Computed values

We ran ωB97M-V//ωB97X-D3(BJ) on the gas-phase ligand exchange Al(CH3CH(CH3)O)(CH3)2 + SiCl(CH3)3 → Al(CH3)2Cl + Si(CH3)3(OCH(CH3)2) (remark: not checked against measurements) and found that its ΔH‡ (298 K, singlet path, vs. separated reactants) is -18.5 kJ/mol. When a lithium substitutional on aluminum in Al3InAs4 (space group #215) (an ordered alloy) is calculated with HSE06 hybrid DFT (remark: may be too deep; not converged with the cell's size), the (0/-) charge transition level above the VBM is 0.34 eV, the (0/-) charge transition level below the CBM is 1.81 eV, the (-/2-) charge transition level above the VBM is 0.60 eV and the (-/2-) charge transition level below the CBM is 1.55 eV. We ran RPBE//r2SCAN+rVV10 on the reaction O-H* + InMe3 → O-InMe2* + CH4 (first ligand exchange) on Si(111), with one OH on each top Si atom (1.15 nm² cell) (remark: r2SCAN+rVV10 missed its lab check on barriers) and found that its transition-state energy above the adsorbed reactants is 0.61 eV, its saddle-point energy relative to the reactant asymptote is 0.75 eV, its reverse barrier from the adsorbed products is 1.53 eV and its effective barrier with desorption included (largest climb from any state to a later one along the reaction path) is 0.75 eV. We ran r2SCAN with HSE06 band edges on interstitial copper in cubic ZnS (in the growth that favours it most, with chemical potentials relative to the elements of 0 eV for Cu) (remark: a lower state may be missing; not checked against measurements) and found that its formation energy (charge +1, Fermi level at VBM) is -0.17 eV, its formation energy (charge -1, Fermi level at VBM) is 6.47 eV and its formation energy with the Fermi level at midgap is 1.52 eV. When intact adsorbed SiH3Cl on Ir(111) with one fcc-bound O atom per four top-layer Ir atoms (2×2 periodicity) (coverage 0.98 per nm²) is calculated with r2SCAN on r2SCAN+rVV10 geometries (remark: at best metastable, as a reacted form is lower), the work function Φ of the adsorbate/substrate system is 4.95 eV. When the reaction O-H* + HfCl4 → O-HfCl3* + HCl (first ligand exchange) on chlorinated α-Al2O3(0001), with 5.1 terminal Cl and 5.1 bridging OH per nm² (1.37 nm² cell) is calculated with HSE06-D3(BJ)//r2SCAN+rVV10 (remark: not checked against measurements; includes a rearrangement after desorption), the energy change on desorption of the product molecule (adsorbed → gas) is -0.22 eV. When Mg-substituted wurtzite ZnS (33.3% cation-site substitution) (stress-free, one quasi-random Zn32Mg16S48 cell) is calculated with r2SCAN meta-GGA (remark: not checked against measurements), the static k value perpendicular to the c-axis at fixed strain is 7.60, the static dielectric constant along c at fixed strain is 8.08, the ε_∞ perpendicular to c is 4.76 and the optical dielectric constant along the c-axis is 4.85. When an additional O atom in a-Ta50N32O18 (in one cell, at the most stable site, with nearby atoms Ta 2.05, Ta 2.12, Ta 2.14, Ta 2.21 Å away) is calculated with r2SCAN meta-GGA (remark: a most stable site has a host atom moved to another place, and a lower one may have been missed; a learned potential made the glass), the Bader charge on O is -1.30 e, the O partial volume (approx.) is 3.1 Å³ and the largest shift in a host atom's position (one nitrogen atom) is 2.83 Å. When the reaction O-Ta(NMe2)4* + H2O2 → O-Ta(NMe2)3(OOH)* + HNMe2 (co-reactant's ligand exchange; following O-H* + Ta(NMe2)5 → O-Ta(NMe2)4* + HNMe2; the grafted Ta is bonded to one O of the surface) on α-cristobalite SiO2(101) with 4.9 single silanols per nm² (1.63 nm² cell) is calculated with HSE06-D3(BJ)//r2SCAN+rVV10, the theoretical thin-slab E_g including surface states prior to reaction is 4.72 eV, the vacuum-referenced highest occupied level of the unreacted slab is -5.68 eV, the E_LUMO of the slab vs. vacuum (before the step) is -0.96 eV, the theoretical electronic gap of the thin slab model with its surface states in the TS structure is 4.10 eV, the theoretical band gap of the thin slab after the reaction step (surface states included, any gas-phase product removed) is 4.42 eV and the position of the slab's highest filled level on the vacuum scale following the reaction and release of any volatile product is -5.91 eV. We ran PBEsol ΔSCF on HSE06 geometries on an O atom (bonded to 1 Si at 1.70 Å and 2 Al at 1.78 to 1.86 Å; 4.0 Å from the defect's centre; 0.6 Å into the amorphous Al2O3 from the interface) at an O vacancy with added 2 H (charge +4; 2.4 Å into the amorphous Al2O3 from the interface) in a stack of amorphous Al2O3 film on amorphous SiO2 (remark: atoms' shifts narrowly missed their lab check; one small model of the interface; includes a wider rearrangement of the stack; an unsure alignment; atoms move off their sites; the passivant doesn't stay bonded at the defect) and found that its O 1s core-level shift relative to the same atom in the defect-free structure is 1.74 eV, its O 1s core-level shift in the initial-state approximation, with respect to the same atom in the absence of the defect is 1.79 eV and its final-state component of the O 1s CLS vs. the same atom in the defect-free cell is -0.05 eV. When a niobium substitutional on hafnium complexed with a lutetium substitutional on hafnium in monoclinic HfO2 (charge +1, spin 1/2, about C1 symmetry, nucleus: O with 3 Hf at 2.06 to 2.16 Å, 2.65 Å from the atom with the most spin) is calculated with PBEsol on HSE06 geometries (remark: the sign means little, as η is near 1), the ¹⁷O NQCC is 1.06 MHz. When the reaction HCO* → CH* + O* on Hf/N-terminated HfN(100) is calculated with rev-vdW-DF2 (remark: not checked against measurements), the reaction energy with each species adsorbed separately is 0.03 eV.